{"formula": "reduced-density amorphous InGaZnO4 (ρ = 4.75 g cm⁻³)", "case": "O atom (bonded to 2 In and 1 Ga; 2.78 Å from the defect) at an O vacancy holding one H (charge -1; as H on metal; the missing O was bonded to 2 Ga and 1 Zn; nearest metals Zn at 1.7 Å, Ga at 1.7 Å, Ga at 2.9 Å, Ga at 3.5 Å and In at 3.8 Å)", "xc": "LAK on r2SCAN geometries", "remark": "such values missed their lab check; a learned potential made the glass; metals trap two of the electrons, and in HSE06 such forms are almost never as stable as charge +1", "C_Q(¹⁷O) [MHz]": 4.32}